Task: estimate the harmonic transition-state theory on optB88-vdW//rev-vdW-DF2 result for the reaction acac* + CH3OH* → Hacac* + CH3O* on Ru(10-15) (Hacac: acetylacetone (enol), acac: acetylacetonate) (remark: the same calculation in rev-vdW-DF2 missed its lab check on barriers).
Answer: log10 of the reverse rate coefficient in s⁻¹ per surface site at 300 °C, for unit coverages of the reacting species 9.0

Q: What does harmonic transition-state theory on optB88-vdW//rev-vdW-DF2 give for the dissociation of adsorbed CH2N into adsorbed HCN and H on Si/Ti-terminated C54 TiSi2(131) (a < b < c setting) (remark: the same calculation in rev-vdW-DF2 missed its lab check on barriers; the surface itself rearranges)?
A: The log10 of the reverse rate coefficient in s⁻¹ per surface site at 300 °C, for unit coverages of the reacting species is 8.4.

Task: estimate the harmonic transition-state theory on RPBE//rev-vdW-DF2 result for the ALD surface step CH3CH2OH* + F* → CH3CH2O* + HF* on Mo(110) with 10.7 nm⁻² of preadsorbed F (1.12 nm² surface supercell) (remark: an adsorbed state may be short-lived; the layer has a lower arrangement that the search missed).
Answer: log10 of the reverse rate coefficient in s⁻¹ per surface site at 300 °C, for unit coverages of the reacting species 8.7

Q: What does harmonic transition-state theory on optB88-vdW//rev-vdW-DF2 give for the reaction Mo(HCl)(NH2)Cl* → Mo(NH2)Cl* + HCl* on Mo/N-terminated β-Mo2N(001) (remark: the same calculation in rev-vdW-DF2 missed its lab check on barriers; the program warned about an electronic state; only an estimate, as no saddle converged)?
A: The log10 of the reverse rate coefficient in s⁻¹ per surface site at 300 °C, for unit coverages of the reacting species is 10.6.

Q: What does harmonic transition-state theory on r2SCAN+rVV10//rev-vdW-DF2 give for the reaction Rh(MeCp)(chd)* + O* → Rh(MeCp)* + cyclo[CH(O)CHCH2CH2CHCH]* on Rh(211) (chd: 1,3-cyclohexadiene) (remark: the same calculation in rev-vdW-DF2 missed its lab check on barriers; the energy of spin polarization is rev-vdW-DF2's; the barrier may be too low, as DFT didn't follow the whole path; DFT didn't follow the whole path; the slab's lower magnetic state isn't used)?
A: The log10 of the reverse rate coefficient in s⁻¹ per surface site at 300 °C, for unit coverages of the reacting species is -7.4.